rev-vdW-DF2//r2SCAN+rVV10 gives the etch step (*Ge)(*Si)(*SiH)SiF + HF(g) + H2O(g) → (*Ge)(*SiH)SiF2 + *SiH + H2O(g) (HF breaking the Si-Si back bond, with H2O as the proton's relay; Ge in place of one of the site's Si neighbours) on Si(100)-(2×1), with one H on each dimer atom (1.18 nm² cell) (remark: r2SCAN+rVV10 missed its lab check on barriers; a higher saddle may lie on the way; the saddle covers only a later part of the step; the saddle covers only part of the step) a transition-state energy relative to the adsorbed products of 1.45 eV.

rev-vdW-DF2//r2SCAN+rVV10 predicts that the ligand transfer F* + AlCl(CH3)2 → Cl* + AlF(CH3)2, which hands Cl to a top Si atom (originally bonded to 3 O and 1 F) on SiO₂(101) (α-cristobalite) with 4.9 F nm⁻² (surface area of 1.63 nm² per cell) (remark: r2SCAN+rVV10 missed its lab check on barriers; a higher saddle may lie on the way; the by-product is still bonded; the saddle covers only part of the step) has a transition-state energy relative to the adsorbed products of 0.13 eV.